According to r2SCAN meta-GGA, a neutral Rh-on-Mg antisite defect (Rh(Mg)) in CaMg2Rh in Cmcm (32-atom cell) has a DOS within ~0.4 eV of E_F of 0.520 states/eV per atom. At the HSE06 hybrid DFT level, CoAlSi in P21/m (remark: doubtful: the average over energy may be far from the value at the Fermi level itself, and can even change the other way) shows a DOS within ~0.4 eV of E_F of 0.338 states/eV per atom. At the r2SCAN meta-GGA level, Al substituting for Ge (site 4 of 5) in Ge5Si2C in Pm (10% Al) shows a DOS within ~0.4 eV of E_F of 0.171 states/eV per atom. At the r2SCAN meta-GGA level, a neutral vacant Te site (Va(Te)) in LaYSbTe in R3m (28-atom cell) shows a DOS within ~0.4 eV of E_F of 0.463 states/eV per atom.